First-principles data

compound & symmetry & case & theory & mean density of states in a window of roughly ±0.4 eV centred on E$_F$ [states/eV per atom] \\
\hline
GeSi$_6$C & Amm2 & - & r2SCAN+rVV10 & 0.098 \\
Ti$_6$AuAs$_2$ & P31m & neutral carbon interstitial defect, 27-atom cell & HSE12s & 0.451 \\
CsCl-type RhIn & Pm-3m & Ta substituting for Rh, 3.12% Ta & DFT-LDA & 0.484 \\
NbW$_4$MoC$_6$ & P$\bar{6}$m2 & neutral molybdenum antisite on the tungsten site (site 2 of 2), 48-atom cell & HSE & 0.212 \\